| Crystal | Symmetry | Case | Method | Remark | Result |
|---|---|---|---|---|---|
| Np2Ni2In | P4/mbm | (100) surface, 3.5 Å film | DFT-PBEsol | not the ground state; doubtful: the result may have an error that comes from the set-up or the analysis | maximum site-projected spin moment 3.532 μB |
| IrK2F6 | P-3m1 | - | SOGGA | - | maximum site-projected spin moment 0.686 μB |
| CoHgC4N4S4 | C2 | - | DFT-PBEsol | doubtful: it relaxed to a cell whose proportions differ from the given one's by over 8% | maximum site-projected spin moment 2.267 μB |
| OsAgKCl6 | P312 | - | PBEsol+SOC | doubtful: the moment doesn't fit the electron count, so bands are partly filled on this k-mesh | maximum site-projected spin moment 0.952 μB; magnitude of the largest atomic orbital magnetic moment 0.309 μB |
| AlMnSi | Pnma | (010) slab, thickness t = 7.6 Å | DFT-PBEsol | - | maximum site-projected spin moment 2.918 μB |
| hexagonal Tb2O3 | - | - | DFT-r2SCAN | - | maximum site-projected spin moment 5.837 μB |
| Y3CTe | Cmcm | Gd incorporated on the Y sublattice (14-fold site), substituted fraction x = 1/18 | PBEsol+SOC | - | maximum site-projected spin moment 6.851 μB; magnitude of the largest atomic orbital magnetic moment 0.025 μB |
| FeNa2Br4 | Cmmm | - | M06-SX | - | maximum site-projected spin moment 3.698 μB |
| CuGdO3 | R-3c | Cd incorporated on the Cu sublattice, substituted fraction x = 1/8 | DFT-r2SCAN | doubtful | maximum site-projected spin moment 6.921 μB |
| FeBi2F8 | C2/m | - | PBEsol+SOC | - | maximum site-projected spin moment 3.636 μB; magnitude of the largest atomic orbital magnetic moment 0.140 μB |
| Mo3Ni2O8 | P63mc | Sb incorporated on the Ni sublattice (6-fold site), substituted fraction x = 1/4 | DFT-r2SCAN | doubtful: the cells may differ in a second way, such as a distortion that only some of them made, so their differences needn't come from the stated change | maximum site-projected spin moment 1.635 μB |
| Nb3VS6 | P6322 | - | DFT-HSE06 | - | maximum site-projected spin moment 1.876 μB |
| MnCoCa3O6 | R-3c | - | r²SCAN+rVV10 | - | maximum site-projected spin moment 2.642 μB |
| CsCrSe2 | R-3m | (11-20) surface, 5.8 Å film | DFT-HSE06 | - | maximum site-projected spin moment 3.360 μB |
| NiAgRb2F6 | Fm-3m | (110) slab, thickness t = 5.9 Å | DFT-r2SCAN | - | maximum site-projected spin moment 0.929 μB |
| VCrRbCl6 | P312 | (11-20) slab, thickness t = 12.4 Å | HSE12s | doubtful: the result may owe much to the strain of another method's geometry | maximum site-projected spin moment 3.492 μB |
| NiInO3 | Pnma | (100) slab, thickness t = 10.6 Å | DFT-HSE06 | - | maximum site-projected spin moment 1.014 μB |
| Rb2NaMnO4 | P21/m | (010) surface, 5.9 Å film | r²SCAN+rVV10 | - | maximum site-projected spin moment 1.531 μB |
| CdI2-type CoBr2 | - | 2D sheet, 4-layer slab | r²SCAN+rVV10 | - | maximum site-projected spin moment 2.606 μB |
| MnZr6S2 | P31m | neutral vacancy on the S sublattice, 27-site supercell | HISS | - | maximum site-projected spin moment 3.389 μB |
| MnSrCs2Br6 | P-3m1 | (10-10) slab, thickness t = 13.3 Å | SOGGA | - | maximum site-projected spin moment 4.415 μB |
| NbVO4 | C2/c | - | DFT-r2SCAN | - | maximum site-projected spin moment 1.537 μB |
| CrSeI | Pmmn | 2D sheet, 2-layer slab | DFT-r2SCAN | - | maximum site-projected spin moment 3.155 μB |
| PtMnSe4 | C2/m | - | DFT-HSE06 | not the ground state | maximum site-projected spin moment 3.801 μB |